Simulation summary

Formula & Space group & Functional & Remark & Formation energy referenced to the Pm-3m phases of Ba3PbO and Ca3PbO [meV atom⁻¹] \\
\hline
Ba2CaPbO & No. 123 & WC & doubtful: it includes the strain energy of another functional's geometry & 64.19 \\